Simulation summary

Crystal  Space group  Case  Functional  Remark  Result
GeHfO$_{3}$  Pm-3m, cubic  -  HSE06  doubtful: two programs disagree under PBEsol  median of the energy distribution of optical transitions 6.236 eV
alpha-WO$_{3}$  P4/ncc, tetragonal  uniaxial strain ε = +1.5% along [001]  r2SCAN  -  median of the energy distribution of optical transitions 5.230 eV; elastic strain energy 1.215 meV atom⁻¹; uniaxial stress σ (positive in tension) 2.110 GPa
Mg2ZnCdO4  P1  Cm order  HSE06  -  median of the energy distribution of optical transitions 10.55 eV
alpha-TeO$_{2}$  P4$_{1}$2$_{1}$2, tetragonal  -  HSE06+BSE  -  median of the energy distribution of optical transitions 5.790 eV
post-perovskite MgGeO3  Cmcm  +2% biaxial strain in the (100) plane  r2SCAN  -  median of the energy distribution of optical transitions 11.17 eV; elastic strain energy 9.638 meV atom⁻¹; average in-plane stress (tensile positive) 8.671 GPa
Pb$_{2}$Li$_{2}$STeF$_{2}$  P4mm, tetragonal  -  HSE06+BSE  -  median of the energy distribution of optical transitions 4.314 eV
Mg$_{2}$ZrTiO$_{6}$  R3, rhombohedral  under biaxial strain of +1% in the (11-20) plane  r2SCAN  -  median of the energy distribution of optical transitions 7.662 eV; elastic strain energy 1.867 meV atom⁻¹; average in-plane stress (tensile positive) 3.024 GPa
SiC$_{2}$N$_{4}$  Pn-3m, cubic  -  r2SCAN  -  median of the energy distribution of optical transitions 6.721 eV
Na$_{2}$Li$_{2}$TiS$_{2}$O$_{2}$  C2/m, monoclinic  at 16 GPa  r2SCAN  -  median of the energy distribution of optical transitions 4.732 eV
downeyite (SeO$_{2}$)  -  -  M11-L  -  median of the energy distribution of optical transitions 7.705 eV
orthorhombic Cu$_{2}$ZnSiSe$_{4}$  -  -  BEEF-vdW  -  median of the energy distribution of optical transitions 4.548 eV
SrAg2SnS3Se  P1  -  HSE06  -  median of the energy distribution of optical transitions 6.002 eV
Sn$_{2}$LaTaO$_{6}$  R-3, rhombohedral  -  PBEsol  -  median of the energy distribution of optical transitions 5.686 eV; hole effective mass (harmonic mean over directions) 0.666 m₀
RbBrI$_{6}$  R-3m, rhombohedral  -  HSE06+BSE  doubtful  median of the energy distribution of optical transitions 2.576 eV
MgSnSSe  P6$_{3}$mc, hexagonal  cell parameters taken from CdSnSSe  rev-vdW-DF2  -  median of the energy distribution of optical transitions 3.977 eV
stannite-type Cu$_{2}$ZnSiS$_{4}$  -  under biaxial strain of -1.6% in the (110) plane  r2SCAN  -  median of the energy distribution of optical transitions 6.091 eV; elastic strain energy 4.836 meV atom⁻¹; average in-plane stress (tensile positive) -2.631 GPa